At the transition-state theory on r2SCAN+rVV10 level, the reaction [C6H6N]* + Ru(EtCp)2 → EtCp* + [C6H6N]Ru(EtCp) (Ru(EtCp)2 = bis(ethylcyclopentadienyl)ruthenium) at a full inhibitor layer of aniline (bound by aniline + OH* → C6H6N* + H2O; 4.6 per nm²), less one molecule per cell, on OH-covered m-HfO2(-111) (terminal hydroxyls: 2.3 nm⁻², bridging hydroxyls: 2.3 nm⁻²) (1.31 nm² slab cell, gas phase at 10 Pa) (remark: not checked against measurements; from a constrained structure, not a true saddle; the final products' energy is unknown; with estimated vibrations) shows a log10 of the net rate per site in s⁻¹ at 150 °C, for this reaction in the absence of competing ones of -67.9, a log10 of the net rate per site in s⁻¹ at 250 °C, for this reaction in the absence of competing ones of -55.2 and a log10 of the net rate per site in s⁻¹ at 350 °C, for this reaction in the absence of competing ones of -46.5.